First-principles data

[PBEsol] Co4Ni3Pd (P-6m2, no. 187): net magnetic moment μ = 1.12 Bohr magnetons per atom